Calculated properties

tetragonal Ir₅Rh₄ (100) surface [I4/mmm], 8.1 Å film; optB88-vdW (remark: doubtful: it includes the strain energy of another functional's geometry); γ_surf: 2.85 J/m2